Simulation summary

10^19.6 cm⁻³ Zn-doped GaAs from growth at 1000 °C and anion share 0.6 by our DFT code (r2SCAN) => log10 of the solubility per cm³ 20.79, supersaturation -0.730 eV
10^17 cm⁻³ Zn-doped CuAlS₂ from growth at 950 °C, Cu share 1 and anion share 1 by HSE (33% exact exchange) defect energies with mass action => log10 of the solubility per cm³ 20.30, supersaturation -0.825 eV
carbon-doped GaAs with a dopant concentration of 10^16.4 cm⁻³, annealed at 400 °C after growth at 600 °C, an anion share of 0.2 and a hydrogen pressure of 10^−1 bar by HSE (33% exact exchange) defect and phase energies with PBEsol corrections in mass action => log10 of the solubility per cm³ 10.41, supersaturation 1.18 eV
10^19 cm⁻³ Li-doped CuGaSe₂ from growth at 800 °C, Cu share 1 and anion share 1 by VASP (PBEsol) (remark: a lower limit) => log10 of the solubility per cm³ 21.50
10^20.4 cm⁻³ Mg-doped CuGaO₂ from growth at 1100 °C, Cu share 1 and anion share 0.4 by our DFT code (r2SCAN) (remark: a lower limit) => log10 of the solubility per cm³ 21.50